monoclinic HfO$_2$, magnesium-nitrogen pair (Mg$_{\mathrm{Hf}}$–N$_{\mathrm{O}}$), charge 0, spin 1/2, on the O site with 3 Hf at a mean 2.08 Å, about C1 symmetry, nucleus: O with 3 Hf at 2.14 to 2.18 Å and 1 Mg at 2.29 Å, 2.67 Å from the atom with the most spin by PBEsol on HSE06 geometries (remark: the sign means little, as η is near 1) → ¹⁷O quadrupole coupling constant -0.85 MHz
Hf1 O4 Zr1 in #7, silicon-silicon pair (Si$_{\mathrm{Hf}}$–Si$_{\mathrm{Hf}}$), polar orthorhombic phase, Hf and Zr in alternate (001) planes, charge +1, spin 1/2, about C1 symmetry, nucleus: O with 1 Si at 1.65 Å and 2 Zr at 2.18 to 2.34 Å, 2.56 Å from the atom with the most spin by r2SCAN on HSE06 geometries (remark: a lower, rearranged state exists) → ¹⁷O quadrupole coupling constant -4.03 MHz, N↑ − N↓ in the atom's Voronoi cell 0.066 electrons
α-Al$_2$O$_3$, hafnium-silicon pair (Hf$_{\mathrm{Al}}$–Si$_{\mathrm{Al}}$), charge -1, spin 1/2, about C3 symmetry, nucleus: O with 3 Al at 1.85 to 1.95 Å and 1 Si at 1.87 Å, 1.87 Å from the atom with the most spin, mean of 3 alike by r2SCAN on HSE06 geometries (remark: this charge is never the stable one) → ¹⁷O quadrupole coupling constant 1.98 MHz, N↑ − N↓ in the atom's Voronoi cell 0.087 electrons
m-ZrO$_2$, carbon-yttrium pair (C$_{\mathrm{O}}$–Y$_{\mathrm{Zr}}$), charge 0, spin 1/2, on the O site with 3 Zr at a mean 2.09 Å, about C1 symmetry, nucleus: O with 3 Zr at 2.04 to 2.15 Å, 2.74 Å from the atom with the most spin by PBEsol on HSE06 geometries (remark: the sign means little, as η is near 1) → ¹⁷O quadrupole coupling constant 0.33 MHz